1. amorphous aluminum silicon oxynitride (Al0.75Si0.25O0.65N0.65): r²SCAN+rVV10 (remark: a learned potential made the glass; this method failed its lab check; its conductivities tend to be low) diffuson thermal conductivity (Allen-Feldman) at 300 K 1.46 W/(m K), coefficient of thermal diffusivity at 300 K 0.621 mm²/s
2. a-Si0.8Zn0.12P0.08Ox: r²SCAN+rVV10 (remark: a learned potential made the glass; the cells have voids; this method failed its lab check; its conductivities tend to be low) diffuson thermal conductivity (Allen-Feldman) at 300 K 0.797 W/(m K), coefficient of thermal diffusivity at 300 K 0.474 mm²/s
3. amorphous Hf40Ta35La25 oxide: r²SCAN+rVV10 (remark: a learned potential made the glass; this method failed its lab check; its conductivities tend to be low) diffuson thermal conductivity (Allen-Feldman) at 300 K 0.749 W/(m K), coefficient of thermal diffusivity at 300 K 0.318 mm²/s
4. a-C0.65B0.29N0.06 (ρ = 2.743 g/cm³): r²SCAN+rVV10 (remark: a learned potential made the glass; this method failed its lab check; its conductivities tend to be low) diffuson thermal conductivity (Allen-Feldman) at 300 K 1.99 W/(m K), coefficient of thermal diffusivity at 300 K 0.888 mm²/s